Simulation summary

Compound & Space group & Case & Method & Result \\
\hline
SrAu₂ & Imma & (001) surface, Sr-terminated, with 2 Au beneath & r²SCAN & work function 2.34 eV \\
ZnMnScS4 & Imma & (011) surface, ending in half a plane of Mn over Zn & r²SCAN & outer atoms move out from slab middle (Mn) -0.41 Å \\